First-principles data

## Si(nPr)(OMe)3 adsorbed on bare Ru(0001), adsorbed as the whole molecule, 0.63 per square nanometre
rev-vdW-DF2 results
remark: the same calculation in r2SCAN+rVV10 missed its lab check
E$_{ads}$ (negative for stable adsorption): -1.53 eV

## amorphous phase of In-Ga-Zn-O with 5:1:3 cation stoichiometry, O atom (bonded to 3 In and 1 Ga at 1.88 to 2.25 Å), pristine, quenched model 2
LAK on r2SCAN geometries results
remark: such values missed their lab check; a learned potential made the glass
¹⁷O QCC (C_Q): 2.18 MHz

## bare CoSi2(111), ending in a Si-Co-Si trilayer, Al atom (bonded to 3 C, and to Si and Co of the surface) of intact adsorbed AlMe3, coverage 0.91 per nm²
r2SCAN on r2SCAN+rVV10 geometries results
remark: at best metastable, as a reacted form is lower
ground-state q$_{Bader}$(Al): 2.21 e
Bader atomic charge q(Al) in the core-hole final state, hole charge counted: 1.74 e
number of electrons gained by the adsorbate on core-hole formation from Bader analysis, which overestimates the charge transfer: 1.05

## bare amorphous InGaZnO4, Si atom (bonded to 3 H and N, and to O of the surface) of intact adsorbed trisilylamine, coverage 0.86 per nm²
r2SCAN on r2SCAN+rVV10 geometries results
remark: one small patch, and a learned potential made the glass; at best metastable, as a reacted form is lower
ground-state q$_{Bader}$(Si): 2.82 e
Bader atomic charge q(Si) in the core-hole final state, hole charge counted: 2.13 e
number of electrons gained by the adsorbate on core-hole formation from Bader analysis, which overestimates the charge transfer: 0.36